Calculated properties

Zn2PI, freestanding sheet, 180°-twisted bilayer, I-on-I stacking by PBE+D3 (remark: doubtful) -> ionization potential 4.40 eV
WSTe, freestanding sheet, parallel-stacked bilayer, S on top of Te by r2SCAN+D3(BJ) (remark: doubtful) -> ionization potential 3.10 eV